With PBEsol, we obtain for wurtzite Al0.75Sc0.25N with La on 8.33% of the cation sites ((0001) film at +1% biaxial strain, one quasi-random Al32Sc12La4N48 cell, uniform polarization reversal through the layered hexagonal structure) (remark: not checked against measurements) a switching barrier E_b of 237.0 meV per formula unit, an energy of the polarization-reversed state with respect to the starting state, for a fixed dopant arrangement of 21.5 meV per formula unit and a half the switched polarization along c of 102.9 μC cm⁻².